Calculated properties

formula; system; method; remark; transition-state energy referenced to the reactants at infinite separation [eV]; activation barrier from the adsorbed state [eV]; E(adsorbed products) − E(separated reactants) [eV]; reaction energy to the fully separated products, referenced to the separated reactants [eV]
amorphous HfO₂ with 6.7×10¹⁴ OH/cm²; "reaction O-[C3H9Si]* + ZrCl4 → O-ZrCl3* + [C3H9Si]Cl at a full inhibitor layer of (dimethylamino)trimethylsilane (bound by SiMe3(NMe2) + H* → SiC3H9* + C2H7N; 2.5 per nm²), lateral cell area: 1.19 nm²"; rev-vdW-DF2//r²SCAN+rVV10; "not checked against measurements; one patch of a glass that a learned potential made"; 0.25; 1.03; -1.05; -0.81